DFT results

r2SCAN-L predicts that Mg₄La₃ in I4/mmm (remark: doubtful: it includes the strain energy of another functional's geometry) has a heat of formation of -0.05 eV atom⁻¹.